Calculations on a 5-layer stack of WSe2 in AbA BcB AbA BaB AbA stacking (sites lettered from the bottom, anions in capitals) with HSE06 on r²SCAN+rVV10 geometries (remark: not checked against measurements) yield an E_CBM at wave vector 0.53 × ΓK w.r.t. the vacuum above the top surface of -3.611 eV, a proportion of the conduction-band-edge state localised in layer 1 from the bottom of 4 %, a proportion of the conduction-band-edge state localised in layer 2 from the bottom of 13 %, a proportion of the conduction-band-edge state localised in layer 3 from the bottom of 33 %, a proportion of the conduction-band-edge state localised in layer 4 from the bottom of 36 % and a proportion of the conduction-band-edge state localised in layer 5 from the bottom of 14 %.

With TASK on r²SCAN+rVV10 geometries, we obtain for 2H-MoSe2 (P63/mmc) with Ta on 2% of the Mo sites (3.2×10²⁰ cm⁻³) (bulk layered crystal, periodic array of neutral dopants, at the undoped r2SCAN+rVV10 lattice, no spin-orbit coupling) (remark: not checked against measurements) a hole–dopant scattering potential (rms matrix element × cell volume) for states 0.44 Å⁻¹ apart and 0.25 eV from the band edge of 130 eV Å³.

With a mean-field microkinetic model on RPBE//rev-vdW-DF2 (worse than guessing on published processes), we obtain for a NiCl2/purge/Si2H6/purge thermal ALD cycle for Ni2Si on δ-Ni2Si(100) (Ni-terminated, axes ordered b < a < c) (doses: 10 Pa for 2 s then 100 Pa for 10 s, with 5 s purges) (remark: this model missed its lab check; growth from the precursor alone may be false; some by-products' volatility is assumed; saturation is unsure, as dense layers rebuild the surface; unlimited, CVD-like growth from an endless supply of gas, off the film's composition; the amount may depend on the film's assumed reach) a net Ni gain per ALD cycle at a substrate temperature of 400 °C of 34 atoms/nm² and a net Si gain per ALD cycle at a substrate temperature of 400 °C of 69 atoms/nm².

Calculations on the reaction Hf-O + H2 → Hf-H + H-O of one molecule with one Hf-O bond in amorphous HfO2 network (at a typical 2.2 Å bond making Hf–O–Hf angles of 103° and 144°, target Hf bonded to 8 O, leaving O to 3 Hf) with PBE0-D3(BJ) on r²SCAN+rVV10 geometries (remark: barely checked against measurements; a learned potential made the glass; other bonds change too; probably about 0.2 eV too low, to judge by coupled cluster on molecules; the search is unsure in glasses with a metal; includes the molecule's move from another atom, where it may react more easily; the attacked bond doesn't fully break; a higher saddle may lie on the way) yield a transition-state energy above the molecule's lowest state beside the bond of 2.20 eV.

With GGA-PBEsol, we obtain for Cu_4 on clean β-Mo2N(001) (not reacted with the substrate) (remark: the same calculation in r2SCAN+rVV10 missed its lab check; the heaped form may be barely stable, or a saddle) an energy of the heaped or upright form less the flat-lying form of 1.65 eV.

With RPBE//rev-vdW-DF2, we obtain for the HCl(a) → Cl(a) + H(a) dissociation step on the Al/Co-terminated CoAl(110) facet (remark: not checked against measurements) a reaction energy with each species adsorbed separately of -1.63 eV.

Calculations on the reaction Ru(tmm)* → Ru* + tmm* on Ru(0001) (tmm: trimethylenemethane) with harmonic transition-state theory on rev-vdW-DF2 (remark: this method missed its lab check on barriers) yield a log10 kf(200 °C) in s⁻¹ of 6.6, a log10 kf(300 °C) in s⁻¹ of 7.6, a log10 kf(400 °C) in s⁻¹ of 8.4 and a log10 of the site-normalized backward rate constant in s⁻¹ at unit coverages, 300 °C of 5.6.

With rev-vdW-DF2, we obtain for the elementary step SiI3OCH(CH3)2* → SiI2OCH(CH3)2* + I* over the silicon-terminated (021) facet of C49-phase TiSi2 (axis convention a < c < b) a length of the breaking Si-I bond in the transition state of 2.80 angstrom, a transition-state imaginary-mode wavenumber with immobile slab atoms, sign dropped of 14 1/cm, a net QTAIM charge on the adsorbate in the transition state of -0.34 e and a ZPE correction to the forward barrier of -0.01 eV.

With DD-PBE0 on HSE06 geometries, we obtain for the V_O-C_O associate in bixbyite In2O3 (charge state +1, total spin 1/2, approximate point group C1) (remark: this charge is never the stable one) a summed spin population Σρ(C) of 0.73 electrons, a summed spin population Σρ(In) of 0.05 electrons and a summed spin population Σρ(O) of 0.21 electrons.

Calculations on the reaction Mo(cht)(CO)3 → Mo(cht)(CO)2* + CO (Mo(cht)(CO)3 = tricarbonyl(cycloheptatriene)molybdenum) at a full inhibitor layer of ethanol (bound by EtOH + OH* → C2H5O* + H2O; 5.4 per nm²) on a-Al2O3 with an OH site density of 7.2 sites/nm² (surface cell area 1.11 nm², p = 10 Pa) with transition-state theory on rev-vdW-DF2//r²SCAN+rVV10 (remark: not checked against measurements; from a constrained structure, not a true saddle; one patch of a glass that a learned potential made; the final products' energy is unknown; the slab has a lower form; with estimated vibrations) yield a log₁₀ of the net reaction rate per surface site (s⁻¹) at 150 °C, side reactions ignored of -63.0, a log₁₀ of the net reaction rate per surface site (s⁻¹) at 250 °C, side reactions ignored of -51.4 and a log₁₀ of the net reaction rate per surface site (s⁻¹) at 350 °C, side reactions ignored of -43.5.

With r²SCAN, we obtain for an O atom (bonded to 2 Ga and 2 Zn; 3.37 Å from the defect) at interstitial H (charge -1; as a hydroxyl; nearest metals Ga at 2.4 Å, Zn at 2.5 Å, Zn at 2.5 Å, Zn at 2.6 Å and Zn at 3.0 Å) in gallium zinc oxide (amorphous, 1 Ga per 2 Zn) (remark: such values missed their lab check; a learned potential made the glass; it may ionize in a larger cell; metals trap two of the electrons, and in HSE06 such forms are almost never as stable as charge +1) a ¹⁷O C_Q of -2.93 MHz and a η (EFG) of 0.68.

With optB88-vdW//rev-vdW-DF2, we obtain for Cl atom transfer from adsorbed AlBrCl2 to the Al-terminated Al3Ti(110) surface, leaving AlBrCl* (remark: the same calculation in rev-vdW-DF2 missed its lab check) a forward barrier Ea,fwd, referenced to the adsorbed reactant of 0.23 eV and an ETS relative to the gas-phase reactant of -1.87 eV.

Calculations on Co_i in SeZn with HSE (remark: a lower state may be missing; less sure for a partly filled d or f shell; the host's gap may be too narrow; this method missed its lab check) yield an ε(+1/+2) − Ev of 0.49 eV and an Ec − ε(+1/+2) of 1.93 eV.

Calculations on an In atom (neighbours O at 2.06, 2.07, 2.08, 2.17 and 2.23 Å; nearest metal Ga at 3.05 Å; 2.83 Å from the defect) at an O vacancy holding two H (charge +1; as two H on metals; the missing O was bonded to 1 In and 3 Zn; nearest metals Zn at 1.8 Å, Zn at 2.1 Å, In at 2.1 Å, Zn at 2.6 Å and Zn at 3.5 Å) in amorphous In-Ga-Zn-O (In:Ga:Zn = 1:1:2) with r²SCAN (remark: a learned potential made the glass; this method's Ga and In couplings were 30 to 70% too small in two measured radicals; the isotropic part lacks core polarization; this form is never the stable one in HSE06) yield a ¹¹⁵In isotropic hyperfine coupling constant of -34.6 MHz, a smallest-magnitude principal value of the ¹¹⁵In hyperfine tensor of -33.8 MHz, a principal value of A(¹¹⁵In) with the second-largest magnitude of -34.5 MHz and a ¹¹⁵In HFCC (largest-magnitude principal component) of -35.4 MHz.

With optB88-vdW//rev-vdW-DF2, we obtain for the reaction Al(CH3CH(CH2)CH3)(iPr-amd)* → Al(CH3CH(CH2)CH3)* + iPr-amd* on Al/Ni-terminated NiAl(110) (iPr-amd: N,N'-diisopropylacetamidinate) (remark: the same calculation in rev-vdW-DF2 missed its lab check; the saddle has no imaginary mode on a rigid slab; DFT didn't follow the whole path) a forward barrier Ea,fwd, referenced to the adsorbed reactant of 0.92 eV.

With r²SCAN, we obtain for As on Ga's site in zinc-blende GaP (F-43m) (neutral) an off-center displacement of As of 0.00 angstrom.